| Formula | Symmetry | System | Method | Result |
|---|---|---|---|---|
| In3GaAs3Sb | Amm2 | neutral v_In (next to 4 As), cell size N_atoms = 32 | DFT-LDA | calculated energy of the lowest unoccupied state relative to the highest occupied state 0.000 eV |
| TaNb3Ru2 intermetallic | Amm2 | - | MACE-MPA-0 (machine-learned potential) | ΔHf -0.21 eV atom⁻¹ |
| Ta3W5 intermetallic | P4/mmm | (110) surface, film thickness 6.8 Å | hybrid DFT (HSE06) | E_vac − EF 4.90 eV |
| gold oxide AuO | I41/a | - | hybrid DFT (HSE06) | calculated max. energy gap near EF 1.304 eV; calculated energy of the lowest unoccupied state relative to the highest occupied state 1.304 eV |
| Sr5Al6 intermetallic | P-6m2 | neutral v_Sr (16-fold site), in the aluminum-rich limit, using a cell of 33 atoms | PET-OMAD-S (machine-learned potential) | formation enthalpy 0.97 eV |
| cesium rubidium gold phosphide CsRbAuP | P21/m | neutral v_P, relative to the pure elements, supercell of 32 atoms | DFT (r2SCAN) | formation enthalpy 2.96 eV |
| tantalum niobium molybdenum carbide Ta5Nb2MoC8 | C2/m | vanadium-for-Nb substitution, 1 in every 4 substituted | hybrid DFT (HSE06) | density of states N(E) averaged over approximately EF ± 0.4 eV 0.278 states/eV per atom |
| Mo4S5Se2Te | Pm | freestanding sheet, thickness 1 layer | r2SCAN+D3(BJ)-ATM+SOC | electron band mass 0.48 m_e |